Formula, Symmetry, Theory, Result
KCaVO4, P-1, hybrid DFT (HSE06), calculated least direct gap 5.70 eV; density 2.72 g/cm³; energy above competing phases 24 meV/atom
Sn5Pt2, "R-3m, #166", DFT (r2SCAN), formation energy -0.31 eV/atom